Task: estimate the self-consistent HSE06 on r2SCAN+rVV10 geometries result for a Pca2_1 ZrO2(001) ferroelectric capacitor with Si-terminated CoSi2(001) electrodes under short-circuit boundary conditions (8 cation planes thick, fluorite-type CoSi2 strained to fit the film, abrupt single-domain model, polarization counted from cubic fluorite) (remark: not checked against measurements; a hybrid is unreliable in the metal).
Answer: electric field across the film thickness (negative when opposing the polarisation) 0.5 MV/cm

Q: What does RPBE on r2SCAN+rVV10 geometries give for an MFM capacitor at V = 0 (film: Pca21 Hf0.5Zr0.5O2 (001), both electrodes: TiN (111) with Ti termination) (8 cation planes thick, ordered alloy, rock-salt TiN strained to fit the film, abrupt single-domain model, polarization counted from cubic fluorite, with Nb in place of the metal of the electrode's first plane at its top interface, polarized away from the top interface) (remark: not checked against measurements; the film became distorted at an interface)?
A: The electric field across the film thickness (negative when opposing the polarisation) is -3.1 MV/cm.

Q: What does RPBE on r2SCAN+rVV10 geometries give for a ferroelectric o-phase (Pca21) Hf0.5Zr0.5O2 (001) layer between two grounded Mo (110) contacts (8 cation planes thick, ordered alloy, bcc Mo strained to fit the film, abrupt single-domain model, polarization counted from cubic fluorite, with W in place of the metal of the electrode's first plane at its top interface, polarized toward the top interface) (remark: not checked against measurements)?
A: The electric field across the film thickness (negative when opposing the polarisation) is 2.4 MV/cm.

Task: estimate the PBEsol on r2SCAN+rVV10 geometries result for a wurtzite Al0.67Sc0.33N(0001) thin-film capacitor with its top and bottom Mo(110) electrodes shorted together (8 cation planes thick, ordered alloy with zigzag chains of the rarer cation, bcc Mo strained to fit the film, abrupt single-domain model, with W in place of the metal of the electrode's first plane at its top interface, polarized away from the top interface) (remark: not checked against measurements).
Answer: electric field across the film thickness (negative when opposing the polarisation) 2.2 MV/cm

Task: estimate the RPBE on r2SCAN+rVV10 geometries result for a wurtzite AlN(0001) thin-film capacitor with its top and bottom Pt(111) electrodes shorted together (8 cation planes thick, fcc Pt strained to fit the film, abrupt single-domain model, with 1 N added for each outermost cation at its top interface, polarized away from the top interface) (remark: not checked against measurements; an electrode reconstructed).
Answer: electric field across the film thickness (negative when opposing the polarisation) -3.0 MV/cm

Q: What does LDA on r2SCAN+rVV10 geometries give for a shorted capacitor of polar (Pca21) Hf0.5Zr0.5O2 (001) between W(110) electrodes (8 cation planes thick, ordered alloy, bcc W strained to fit the film, abrupt single-domain model, polarization counted from cubic fluorite, with Hf in place of all the outermost cations at its top interface, polarized away from the top interface) (remark: not checked against measurements)?
A: The electric field across the film thickness (negative when opposing the polarisation) is 3.0 MV/cm.

Task: estimate the TASK on r2SCAN+rVV10 geometries result for an MFM capacitor of wurtzite-structure Al0.67Sc0.33N (0001) on Pt(111) and under W(110), with the electrodes shorted (8 cation planes thick, ordered alloy with zigzag chains of the rarer cation, fcc Pt and bcc W strained to fit the film, abrupt single-domain model, polarized toward the top interface) (remark: not checked against measurements; an electrode reconstructed).
Answer: electric field across the film thickness (negative when opposing the polarisation) -2.6 MV/cm

Q: What does r2SCAN+rVV10 give for a shorted capacitor of wurtzite Zn0.67Mg0.33O (0001) between Ti-ended TiB2(0001) electrodes (8 cation planes thick, ordered alloy with zigzag chains of the rarer cation, AlB2-type TiB2 strained to fit the film, single domain) (remark: not checked against measurements; the electrode is strained by up to 7.3%; an interface reacted; carriers spilled into the film in r2SCAN+rVV10, so barriers and fields reflect a pinned band edge, not the interface)?
A: The electric field across the film thickness (negative when opposing the polarisation) is 9.7 MV/cm.